Computed values

Q: What does HSE06 give for molecular O$_2$ at an interstitial site in a-InGaZnO$_4$ with a reduced density of 4.75 g/cm³ (adjacent to a void, where the charge 0 state is a triplet O$_2$ molecule with no metal bound to either O, Fermi energy at the conduction band edge, relative to gaseous O$_2$) (remark: a learned potential made the glass; not checked against measurements, and a related check on crystals missed; without dispersion; one site in one model; includes a lasting rearrangement of the glass)?
A: The formation energy of the defect in the -2 charge state is -0.40 eV.